Simulation summary

Crystal & Symmetry & Method & Result \\
\hline
Hg$_{3}$BeSe$_{4}$ & I$\bar{4}$2m & r2SCAN & crystal density 7.48 g/cc; formation energy with respect to competing phases 29 meV/atom; E$_{coh}$ per atom 2.31 eV/atom \\
ErMgAu & P$\bar{6}$2m & r2SCAN & crystal density 9.79 g/cc; formation energy with respect to competing phases -40 meV/atom; DOS at E$_{F}$ 0.66 per eV per atom \\
ScAu$_{2}$ & I4/mmm & r2SCAN & crystal density 13.28 g/cc; formation energy with respect to competing phases -94 meV/atom; E$_{coh}$ per atom 4.47 eV/atom; DOS at E$_{F}$ 0.34 per eV per atom \\
AgCd2InS4 & Cm & r2SCAN & crystal density 4.77 g/cc; formation energy with respect to competing phases 24 meV/atom; E$_{coh}$ per atom 3.07 eV/atom \\
Zr$_{5}$Sb$_{3}$ & P6$_{3}$/mcm & r2SCAN & crystal density 7.55 g/cc; formation energy with respect to competing phases 21 meV/atom; E$_{coh}$ per atom 5.28 eV/atom; DOS at E$_{F}$ 0.69 per eV per atom \\
CoNi$_{3}$Si$_{4}$ & Pm & r2SCAN & crystal density 6.12 g/cc; formation energy with respect to competing phases 6 meV/atom; E$_{coh}$ per atom 5.12 eV/atom; DOS at E$_{F}$ 0.25 per eV per atom \\
Li3Sc(BO3)2 & P21/c & r2SCAN & crystal density 2.65 g/cc; formation energy with respect to competing phases -5 meV/atom; E$_{coh}$ per atom 5.98 eV/atom \\
Ag$_{3}$BiTe$_{4}$ & P2/m & r²SCAN+rVV10 & crystal density 7.50 g/cc; formation energy with respect to competing phases 73 meV/atom; E$_{coh}$ per atom 2.79 eV/atom; DOS at E$_{F}$ 0.04 per eV per atom \\
Ir4Si5 & P21/m & r²SCAN+rVV10 & crystal density 11.66 g/cc; formation energy with respect to competing phases -3 meV/atom; E$_{coh}$ per atom 6.76 eV/atom; DOS at E$_{F}$ 0.14 per eV per atom \\
Y3AgN & Imma & r2SCAN & crystal density 5.97 g/cc; formation energy with respect to competing phases -4 meV/atom; E$_{coh}$ per atom 4.93 eV/atom; DOS at E$_{F}$ 0.76 per eV per atom \\
TbBi2O4Br & P4/mmm & r2SCAN & crystal density 8.55 g/cc; formation energy with respect to competing phases -80 meV/atom \\
Na2MgSnTe4 & I-42m & r²SCAN+rVV10 & crystal density 4.74 g/cc; formation energy with respect to competing phases 12 meV/atom; E$_{coh}$ per atom 2.96 eV/atom \\
YCu$_{4}$Si$_{3}$ & P4/mmm & r2SCAN & crystal density 5.96 g/cc; formation energy with respect to competing phases 38 meV/atom; E$_{coh}$ per atom 4.59 eV/atom; DOS at E$_{F}$ 0.29 per eV per atom \\
BaCu2V2O8 & I-42d & r²SCAN+U & crystal density 4.92 g/cc; formation energy with respect to competing phases 1 meV/atom \\
Sr$_{3}$Ag$_{2}$Sn$_{3}$ & Cmcm & r²SCAN+rVV10 & crystal density 6.04 g/cc; formation energy with respect to competing phases 33 meV/atom; E$_{coh}$ per atom 3.43 eV/atom; DOS at E$_{F}$ 0.44 per eV per atom \\
La$_{2}$Rh$_{2}$Zn$_{15}$ & R$\bar{3}$m & r2SCAN & crystal density 7.90 g/cc; formation energy with respect to competing phases 26 meV/atom; E$_{coh}$ per atom 2.50 eV/atom; DOS at E$_{F}$ 0.35 per eV per atom \\